DFT results

| Crystal | System | Functional | Remark | ¹⁷O quadrupolar coupling constant C_Q [MHz] | EFG asymmetry parameter η |
|---|---|---|---|---|---|
| a-InGaZnO4 model prepared by cooling at 3 K/ps | O atom (bonded to 2 In and 1 Ga; 3.36 Å from the defect) (the lower in coupling of 2 such) at interstitial H (charge +1; as a hydroxyl; nearest metals Zn at 2.4 Å, Zn at 2.4 Å, In at 2.5 Å, Ga at 2.6 Å and Ga at 2.9 Å) | r2SCAN | such values missed their lab check; a learned potential made the glass; includes a lasting rearrangement of the glass | 4.14 | 0.52 |